Simulation summary

compound; case; theory; remark; nuclear quadrupole coupling constant C_Q of ⁶⁷Zn [MHz]; η_Q
amorphous InGaZnO4 (cooled at 3 K/ps); Zn atom (bonded to 5 O at 1.98 to 2.26 Å), defect-free, quenched sample 2; r2SCAN; "such values missed their lab check; a learned potential made the glass"; 15.4; 0.76